Simulation summary

Formula	Symmetry	Method	Remark	Energy of mixing from Bi4Se3O4 and As4Se3O4 in the Amm2 structure [meV/atom]
As2 Bi2 O4 Se3	Amm2	LDA	doubtful: it includes the strain energy of another functional's geometry	33.04
As1 Bi3 O4 Se3	Amm2	PBEsol	doubtful: the cell and its end members may not have kept one structure	-12.49